DFT results

We ran PET-OMAD-S (machine-learned potential) on NaMgBN2 in I-4m2, No. 119 and found that its volume per atom is 14.8 Å^3/atom.
We ran revTPSS on RuB in P63/mmc and found that its volume per atom is 10.0 Å^3/atom.